DFT results

We ran HSE06 with spin-orbit coupling on BaSrCaP2 [P3m1, no. 156] and found that its HSE06 direct–fundamental gap difference including SOC is 0.00 eV and its HSE06 energy gap without minus with spin-orbit interaction is 0.00 eV.
We ran HSE06 with spin-orbit coupling on zinc blende aluminum antimonide and found that its HSE06 direct–fundamental gap difference including SOC is 0.69 eV and its HSE06 energy gap without minus with spin-orbit interaction is 0.23 eV.